Q: What does LDA give for Sb substituting for Ti in a sheet of Hf2TiSe6 (1 in 4)?
A: The work function is 5.95 eV.